GGA-PBEsol run on Anh-B (Mg₁₄Si₅O₂₄), ε_biax = -1% in the (001) plane finished: strain energy Es = 2.045 meV/atom, average in-plane stress (tensile positive) = -3.384 GPa
HSE06+D3(BJ) run on C₁₂H₁₆Cl₂AuN₄O₂ [P1̄], at 4 GPa finished: mean atomic volume = 8 Å³ per atom